Calculations on rock-salt MgSe in Fm-3m with hybrid DFT (HSE06) (remark: doubtful: it includes the strain energy of another functional's geometry) yield an energy relative to the zinc blende structure of 13.52 meV/atom.

With RPA@r²SCAN, we obtain for GaAs in P63/mmc (remark: doubtful: it includes the strain energy of another functional's geometry) an energy relative to the zinc blende structure of 435.0 meV/atom.